Calculated properties

An Al–Be defect pair (Al(Ga)–Be(Ga)) in wurtzite GaN (P63mc) (charge 0, Cs symmetry, local vibrational mode: the 8th highest of 8, in a phonon gap) was studied in r²SCAN, where its share of the mode's kinetic energy (on the defect's Al) equals 0.37, its share of the mode's kinetic energy (on the defect's Be) equals 0.09, its share of the mode's kinetic energy (on an N 1.91 Å from the defect's Al) equals 0.06 and its angle of the motion from the c axis (for the defect's Al) equals 15 degrees.